Calculations on the reaction Ru(chd)(CO)3 → Ru(CO)3* + chd* (Ru(chd)(CO)3 = tricarbonyl(1,3-cyclohexadiene)ruthenium) at a full inhibitor layer of acetylacetone (enol) (bound by Hacac → C5H7O2* + ½ H2; 2.7 per nm²) on bare (111) face of copper (slab cell with a surface area of 1.48 nm²) with r²SCAN+rVV10 (remark: not checked against measurements; the inhibitors move aside, over an unknown barrier) yield a final-state energy with products adsorbed, relative to reactants at infinite separation of -0.67 eV.
Calculations on the reaction O-H* + HfCl4 → O-HfCl3* + HCl at a full inhibitor layer of phenylphosphonic acid (bound by PhPO3H2 + OH* → PC6H5O3* + H* + H2O; 3.3 per nm²), less one molecule per cell, on amorphous HfO₂ with 6.7 OH per 100 Å² of surface (1.19 nm² supercell, gas pressure 10 Pa) with transition-state theory on optB88-vdW//r²SCAN+rVV10 (remark: not checked against measurements; from a constrained structure, not a true saddle; one patch of a glass that a learned potential made; the true top may be higher; with estimated vibrations) yield a common logarithm of the net per-site reaction rate in s⁻¹ at 150 °C, competition from other reactions ignored of -0.1, a common logarithm of the net per-site reaction rate in s⁻¹ at 250 °C, competition from other reactions ignored of 2.3 and a common logarithm of the net per-site reaction rate in s⁻¹ at 350 °C, competition from other reactions ignored of 3.0.
With transition-state theory on rev-vdW-DF2//r²SCAN+rVV10, we obtain for the reaction MoF6 → MoF5* + F* at a full inhibitor layer of butanal (bound by butanal → C4H7O* + ½ H2; 4.0 per nm²), less one molecule per cell, on bare (110) face of tungsten (1.48 nm² supercell, gas pressure 10 Pa) (remark: not checked against measurements; with estimated vibrations) an Arrhenius activation energy at 400 °C, relative to the adsorbed state of 0.07 eV, a common logarithm of the forward reaction rate coefficient (per second, from the adsorbed state) at 400 °C of 12.7, a log kb (base 10, backward reaction, s⁻¹) at 400 °C of 12.0 and a log10 of the gross forward rate per site in s⁻¹ at 400 °C, not corrected for the reverse reaction of 4.1.
Calculations on bis(ethylcyclopentadienyl)ruthenium adsorbed on bare NiAl(110) (0.92 nm² cell) with transition-state theory on optB88-vdW//r²SCAN+rVV10 (remark: not checked against measurements; crowded by its periodic images) yield an Arrhenius parameter Ea of molecular desorption at 250 °C of 1.01 eV, a lg(k_des/s⁻¹), molecular desorption, T = 150 °C of 4.9, a lg(k_des/s⁻¹), molecular desorption, T = 250 °C of 7.2, a lg(k_des/s⁻¹), molecular desorption, T = 350 °C of 8.7 and a lg(k_des/s⁻¹), molecular desorption, T = 450 °C of 9.8.
With ωB97M-V//r²SCAN+rVV10, we obtain for the reaction Mo(C6H6)(C6H6·H)* + H2 → Mo(C6H6·H)(H2)* + C6H6 (with the co-reactant's H-H bond parted) on a-Ta₂O₅:OH (4.7 per nm²) with O-Mo(C₆H₆)(C₆H₆·H)* from the O-H* + Mo(C₆H₆)₂ step (slab cell with a surface area of 1.27 nm²) (remark: not checked against measurements; a lower path may exist; from a constrained structure, not a true saddle; one patch of a glass that a learned potential made; the slab has a lower form) an activation barrier from the adsorbed state of 1.05 eV and an apparent barrier (transition state vs. separated reactants) of 0.95 eV.
With transition-state theory on optB88-vdW//r²SCAN+rVV10, we obtain for the reaction Ru(tmm)(CO)3 → Ru(tmm)(CO)2* + CO (Ru(tmm)(CO)3 = tricarbonyl(trimethylenemethane)ruthenium) at a full inhibitor layer of aniline (bound by aniline + OH* → C6H6N* + H2O; 2.7 per nm²), less one molecule per cell, on native oxide of molybdenum, modeled as amorphous MoO₃ with 4.1 OH per nm² (1.46 nm² supercell, gas pressure 10 Pa) (remark: not checked against measurements; from a constrained structure, not a true saddle; one patch of a glass that a learned potential made; with estimated vibrations) an Arrhenius activation energy at 250 °C, relative to the adsorbed state of 1.98 eV, a common logarithm of the forward reaction rate coefficient (per second, from the adsorbed state) at 250 °C of -5.0 and a log10 of the reaction probability at 250 °C of -11.9.
Calculations on the reaction RuH(chd)(CO)2* + H2 → RuH(chd)(CO)(H2)* + CO on Si(100)-(2×1), with one H on each dimer atom, carrying the product of Ru(chd)(CO)3 → Ru(chd)(CO)2* + CO (1.18 nm² cell, gas at 10 Pa) with transition-state theory on optB88-vdW//r²SCAN+rVV10 (remark: not checked against measurements; an unconfirmed saddle; other bonds change too; the saddle may be that of another motion; with estimated vibrations) yield a common logarithm of the net per-site reaction rate in s⁻¹ at 150 °C, competition from other reactions ignored of -19.0, a common logarithm of the net per-site reaction rate in s⁻¹ at 250 °C, competition from other reactions ignored of -14.9, a common logarithm of the net per-site reaction rate in s⁻¹ at 350 °C, competition from other reactions ignored of -12.1 and a common logarithm of the net per-site reaction rate in s⁻¹ at 450 °C, competition from other reactions ignored of -10.1.
Calculations on the reaction CoCp2 → Co(C5H5)* + C5H5* (CoCp2 = bis(cyclopentadienyl)cobalt) at a full inhibitor layer of acetic acid (bound by AcOH → C2H3O2* + ½ H2; 6.8 per nm²), less one molecule per cell, on bare (0001) face of cobalt (slab cell with a surface area of 1.47 nm²) with rev-vdW-DF2//r²SCAN+rVV10 (remark: not checked against measurements; a structure isn't fully relaxed; from a constrained structure, not a true saddle; the inhibitors move aside, over an unknown barrier) yield an apparent barrier (transition state vs. separated reactants) of 3.77 eV and a TS energy on the inhibited surface relative to that on the uninhibited surface, each at its best site of 4.63 eV.
With transition-state theory on optB88-vdW//r²SCAN+rVV10, we obtain for H2 adsorbed on amorphous TiO₂ surface with an OH density of 4.1 nm⁻² and chemisorbed O-MoO₂(acac)* formed when MoO₂(acac)2 reacts at O-H* and releases Hacac (1.46 nm² supercell, gas pressure 10 Pa) (remark: not checked against measurements; one patch of a glass that a learned potential made; the precursor's own reaction is doubtful) a lg θeq for molecular adsorption at 250 °C, with no reactions considered of -8.1.
With transition-state theory on optB88-vdW//r²SCAN+rVV10, we obtain for the reaction O-H* + MoCl5 → O-MoCl4* + HCl at a full inhibitor layer of ethanol (bound by EtOH + OH* → C2H5O* + H2O; 3.4 per nm²), less one molecule per cell, on amorphous WO₃ surface bearing 4.1 OH groups per square nanometer, a model of the native oxide on W metal (1.46 nm² supercell, gas pressure 10 Pa) (remark: not checked against measurements; a lower path may exist; from a constrained structure, not a true saddle; one patch of a glass that a learned potential made; the products lie above the transition state; with estimated vibrations) a common logarithm of the forward reaction rate coefficient (per second, from the adsorbed state) at 400 °C of 5.4.
Calculations on H2 adsorbed on AlN(0001), with NH2 on three in four of the top Al atoms and NH3 on the rest, carrying the product of N-H* + MoCp2H2 → N-MoH2(C5H5)* + CpH (1.00 nm² supercell, gas pressure 10 Pa) with transition-state theory on HSE06-D3(BJ)//r²SCAN+rVV10 (remark: not checked against measurements; the polar slab has an unscreened field; the precursor's own reaction is doubtful) yield a lg θeq for molecular adsorption at 250 °C, with no reactions considered of -7.7.
Calculations on the reaction CH3S* + H2 → MeSH + H* at a full inhibitor layer of methanethiol (bound by MeSH → CH3S* + ½ H2; 6.2 per nm²) on bare TiN(100) (1.78 nm² cell, gas at 10 Pa) with transition-state theory on r²SCAN+rVV10 (remark: this method missed its lab check on layers' densities and losses) yield an Arrhenius activation energy at 250 °C, relative to the adsorbed state of 0.86 eV, a log10 of the prefactor of the reaction from the adsorbed state in s⁻¹ at 250 °C of 12.8, a common logarithm of the forward reaction rate coefficient (per second, from the adsorbed state) at 250 °C of 4.5, a log kb (base 10, backward reaction, s⁻¹) at 250 °C of 10.7, an Arrhenius-form activation energy for release of the gaseous product from the surface at 250 °C of 0.85 eV and a log10 of the frequency factor for desorption of the gaseous product in s⁻¹ at 250 °C of 16.9.